{"compound": "ScCo2", "space_group": "Fd-3m", "method": "DFT (r2SCAN)", "density [g/cm³]": 6.59, "energy above competing phases [meV/atom]": -49, "cohesive energy [eV/atom]": 4.77, "states at Fermi level [per eV per atom]": 0.99}
{"compound": "RbSeO₂F", "space_group": "Pnma", "method": "r2SCAN+rVV10", "density [g/cm³]": 4.00, "energy above competing phases [meV/atom]": -31, "cohesive energy [eV/atom]": 3.72}
{"compound": "Au₂FeCuO₄", "space_group": "P2/m", "method": "r2SCAN+U", "density [g/cm³]": 9.88, "energy above competing phases [meV/atom]": 24, "states at Fermi level [per eV per atom]": 0.35}
{"compound": "GaCuSr₂O₃S", "space_group": "P4/nmm", "method": "r2SCAN+rVV10", "density [g/cm³]": 5.57, "energy above competing phases [meV/atom]": 1, "cohesive energy [eV/atom]": 5.10}
{"compound": "Mo₂FeTlO₈", "space_group": "Pnma", "method": "r2SCAN+U", "density [g/cm³]": 5.10, "energy above competing phases [meV/atom]": -5}
{"compound": "PdBa₄O₆", "space_group": "R3̄c", "method": "DFT (r2SCAN)", "density [g/cm³]": 6.51, "energy above competing phases [meV/atom]": -12, "cohesive energy [eV/atom]": 4.97}
{"compound": "Zn3V2O8", "space_group": "Cmce", "method": "DFT (r2SCAN)", "density [g/cm³]": 4.91, "energy above competing phases [meV/atom]": -1, "cohesive energy [eV/atom]": 4.93, "experimental value": "density 5000 kg/m³"}
{"compound": "ZnCu₃Ti", "space_group": "Cmcm", "method": "DFT (r2SCAN)", "density [g/cm³]": 7.91, "energy above competing phases [meV/atom]": 22, "cohesive energy [eV/atom]": 3.70, "states at Fermi level [per eV per atom]": 0.28}